{"compound": "amorphous Ga-Zn-O with Ga:Zn = 1:2", "system": "O atom (of those within 4 Å) whose 1s level changes most at an O vacancy (charge +2)", "method": "r²SCAN with a full core hole", "remark": "such values missed their lab check; a learned potential made the glass; most sites include a lasting rearrangement of the glass", "O K-edge XAS center-of-mass shift vs. the same atom with no defect (avg. of the 6 sites with 1 O–Ga and 2 O–Zn bonds) [eV]": -0.07, "O K-edge XAS center-of-mass shift vs. the same atom with no defect (avg. of the 10 sites with 1 O–Ga and 3 O–Zn bonds) [eV]": -0.14}
{"compound": "pristine Si₀.₅Ge₀.₅(100) with buckled dimers in a p(2×2) arrangement", "system": "surface Si atom (bonded to Si and 2 Ge, and to As of the adsorbate; 0.7 Å below the adsorbate-free surface's top heavy atom) beside intact adsorbed AsH3, areal coverage of 0.82 per square nanometer", "method": "r²SCAN on r²SCAN+rVV10 geometries", "remark": "one random arrangement of the alloy; at best metastable, as a reacted form is lower", "ground-state QTAIM charge of Si [e]": 0.20, "Q_Bader of Si (final state, incl. core-hole charge) [e]": -0.58}
{"compound": "hydroxylated monoclinic ZrO₂(1̄11) surface (4.5 bridging OH/nm²)", "system": "C atom (in C7H10NZr; bonded to 2 H, N and Zr) of the adsorbed product of the step O-Zr(C5H5)(NMe2)2* → O-Zr(C5H5)(NMeCH2)* + HNMe2 (earlier: ZrCp(NMe2)3 binds at O-H and loses NMe2 as HNMe2), areal coverage of 0.75 per square nanometer", "method": "r²SCAN ΔSCF on r²SCAN+rVV10 geometries", "remark": "its lab check passed, but had no case like this; the product may have lower forms", "E_B(C 1s) (adsorbate-free surface E_vac = 0, calibrated to one experimental line) [eV]": 288.02}
{"compound": "aqueous-phase conversion of [Fe(CH₃N₅)₂(OH)₂(H₂O)₂]⁺ to [Fe(CH₂N₅)(CH₃N₅)(OH)₂(H₂O)₂] with release of H⁺", "system": "ligand, in any protonation state: 5-aminotetrazolate", "method": "PBE0-D3(BJ)/SMD//B3LYP-D4 with no outer waters and a literature proton hydration energy", "remark": "the same calculation in ωB97M-V/SMD missed its lab check; the method's mean absolute error on like measurements is 4.1 log units", "pK_a at 25 °C": 6.2}
{"compound": "amorphous In-Ga-Zn oxide (In:Ga:Zn = 1:3:6)", "system": "O atom (bonded to 4 Zn; 3.11 Å from the defect) at an O vacancy (charge 0; the missing O was bonded to 1 In, 1 Ga and 2 Zn; nearest metals Zn at 1.6 Å, Zn at 1.7 Å, In at 2.2 Å, Ga at 2.4 Å and Zn at 2.8 Å)", "method": "DFT (r2SCAN)", "remark": "not checked against measurements; a learned potential made the glass; with the core hole its sign may differ", "O 1s BE shift (initial state only) vs. mean O BE of the defect-free film [eV]": 0.08, "O 1s binding energy shift in the initial-state approximation, relative to the same atom without the defect [eV]": -0.19}
{"compound": "amorphous AlOF", "system": "ligand transfer F* + GaCl3 → Cl* + GaFCl2, which hands Cl to a top Al atom (originally bonded to 4 F and 2 O), in-plane supercell area: 1.39 nm2", "method": "HSE06-D3(BJ)//r²SCAN+rVV10", "remark": "not checked against measurements; one site of one small amorphous model; the starting site has a lower form", "energy of adsorption before the reaction step (negative if bound) [eV]": -1.50, "overall reaction energy, separated reactants to separated products [eV]": 0.62}
{"compound": "GaAs (gallium arsenide)", "system": "Rh_Ga defect, net spin moment: 0 μB for charge +2, 1 μB for charge +1", "method": "DD-r²SCAN", "remark": "from an extrapolated curve; such barriers missed their lab check, and real ones can be far lower", "classical electron trapping barrier from configuration-coordinate potential energy curves, defect charge +2 before capture [eV]": 2.17}
{"compound": "complexation equilibrium [Ce(SO₄)(H₂O)₇]²⁺ + SO₄²⁻ ⇌ [Ce(SO₄)₂(H₂O)₅] + 2 H₂O in water", "system": "ligand, in any protonation state: sulfate", "method": "r²SCAN-D4/SMD//B3LYP-D4 with no outer waters", "remark": "the same calculation in ωB97M-V/SMD missed its lab check; the method's mean absolute error on like measurements is 10.1 log units", "log stability constant (log₁₀ K) at 25 °C": 18.6}
{"compound": "silicon monovacancy near the interface of Al₂O₃ with the (001) face of silicon", "system": "0.2 Å into the Si from interface 1, the upper (001) face of Si against Al2O3, at a site bonded to 2 O + 2 Si, Fermi level at the VBM of Si, against Si", "method": "HISS", "remark": "one site in one model; includes a wider rearrangement of the stack; the carrier is trapped on other atoms nearby; its rebonding leaves an atom further out short of a bond; not checked against measurements", "defect formation energy in charge state -2 [eV]": 4.96}
{"compound": "4H-silicon carbide", "system": "Al_Si–B_C complex, 4H host, defect with charge +4 and trigonal C3v symmetry", "method": "HSE06 at r²SCAN's lattice", "average distance between the defect B atom and 4 neighboring C atoms [Å]": 1.759}
{"compound": "MgF2(110)", "system": "reaction Mg* + PEt3(g) → Mg(PEt3)* at a top Mg atom (originally bonded to 5 F), 1.58 nm² cell", "method": "rev-vdW-DF2//r²SCAN+rVV10", "remark": "not checked against measurements", "reaction energy of ligand uptake [eV]": -1.40}
{"compound": "beta-gallium oxide", "space_group": "#12", "system": "Fe_Ga–Mg_Ga complex, charge +1, spin 3/2, on the Ga site with 6 O at a mean 2.00 Å and the Ga site with 6 O at a mean 2.00 Å, about C1 symmetry, nucleus: O with 1 Fe at 1.86 Å and 2 Ga at 1.89 to 1.91 Å, 1.86 Å from the atom with the most spin", "method": "hybrid DFT (HSE06)", "remark": "the ground state is unsure", "N_p↑ − N_p↓ in the atom's PAW sphere [electrons]": 0.027}
{"compound": "CH₄ on F-passivated α-Al₂O₃(0001) with 5.1 terminal and 5.1 bridging F per nm²", "system": "molecular adsorption, coverage 0.73 nm⁻²", "method": "r²SCAN+rVV10", "closest nonbonded contact between adsorbate H and surface Al [Å]": 3.03, "maximum adsorption-induced C–H bond length change [Å]": 0.005}
{"compound": "CaCuSn", "space_group": "#44", "system": "r²SCAN geometry, a < c < b setting", "method": "r²SCAN + Boltzmann transport with a constant mean free path", "remark": "not checked against measurements", "three-axis average of the transverse orbital MR at a field-mean free path product of 100 T nm [%]": 2.9, "three-axis average of the transverse orbital MR at a field-mean free path product of 1000 T nm [%]": 89, "three-axis-averaged longitudinal orbital magnetoresistance at Bλ = 100 T·nm [%]": 1.3, "three-axis-averaged longitudinal orbital magnetoresistance at Bλ = 1000 T·nm [%]": 26}
{"compound": "reaction Ru(MeCp)2* + O* → Ru(MeCp)* + cyclo[C(CH3)(O)CHCHCHCH]* on Ru(0001) precovered with 7.5 O per nm²", "system": "periodic surface cell of 1.59 square nanometres", "method": "RPBE//rev-vdW-DF2", "remark": "only an estimate, as no saddle converged; the clean surface's cell may differ in width; the clean surface's value is doubtful; it binds differently on the clean surface", "E_TS(covered) − E_TS(clean), both relative to the gas phase [eV]": 2.71}
{"compound": "SiCl4 adsorbed on Ru/Si-terminated CsCl-type RuSi(110) precovered with 2.1 tmm per nm²", "system": "0.97 nm² cell, tmm: trimethylenemethane", "method": "r²SCAN+rVV10//rev-vdW-DF2", "remark": "the same calculation in rev-vdW-DF2 missed its lab check on clean surfaces", "chemisorption or physisorption energy (negative if bound) [eV]": -0.49, "weakening of adsorption relative to the clean surface (positive if weaker) [eV]": 0.03}